Computed values

BeCdS₄Zn₂ (space group P3m1)
functional: LDA
calculated energy gap: 1.79 eV

half-Heusler PbPtZr, keeping the ZrPtSn lattice
functional: HSE06
calculated energy gap: 1.16 eV

BeK₃RbSb₂ (space group R3m)
functional: r²SCAN0
calculated energy gap: 2.47 eV

AlAs₂B (space group P4̄m2), +0.75% isotropic strain within the (001) plane
functional: HSE06
calculated energy gap: 1.19 eV

ordered SrMgPdSn₀.₅Ge₁.₅ (space group C2)
functional: PBEsol
calculated energy gap: 0.00 eV

AlCuMo₆ (space group Pm3̄)
functional: r²SCAN+SOC
calculated energy gap: 0.00 eV

Li2WO4 (space group Fd-3m)
functional: HSE06
calculated energy gap: 6.26 eV
experimental value: Li2WO4 (R-3): optical gap = 3.5 eV (indirect allowed Tauc fit, UV-Vis Kubelka-Munk Tauc plot)

ordered Cd₀.₈Zn₀.₂S₀.₄Se₀.₆ (space group Imm2)
functional: r²SCAN
calculated energy gap: 1.25 eV

BaRbSb (space group F4̄3m)
functional: SCAN0
calculated energy gap: 2.32 eV

MgNa₂Se₄Sn (space group I4̄), P = 0.5 GPa
functional: PBEsol
calculated energy gap: 1.61 eV

BaSrZn (space group F4̄3m)
functional: HSE06
calculated energy gap: 0.00 eV

ordered RbGaSi₀.₅Ge₀.₅ (space group P6̄m2), +3% isotropic strain within the (0001) plane
functional: PBEsol
calculated energy gap: 0.00 eV